{"formula": "dried amorphous SiO2, with strained, exposed Si and 1.4 free OH per nm²", "case": "Br atom (bonded to Si of the surface; accepting an H bond from O) of reacted HfBr4 (split into Br3Hf (on O and Si) and Br (on Si)), coverage 0.69 per nm²", "xc": "HSE06 ΔSCF on r2SCAN+rVV10 geometries", "remark": "its lab check passed, but had no case like this; one small patch, and a learned potential made the glass; the surface is metastable, as it has a lower form; other products may be lower", "core-level Br 3d5/2 binding energy (from the vacuum level of the adsorbate-free surface, calibrated to one measured line) [eV]": 75.91}
{"formula": "Ir(111)-(2×2) with 0.25 ML of O in fcc sites", "case": "Br atom (bonded to Ir of the surface; one of 2 alike) of reacted Br2 (split into 2 × Br (on Ir)), surface concentration Γ = 0.98 nm⁻²", "xc": "r2SCAN ΔSCF on r2SCAN+rVV10 geometries", "remark": "other products may be lower", "core-level Br 3d5/2 binding energy (from the Fermi level, calibrated to one measured line) [eV]": 67.30}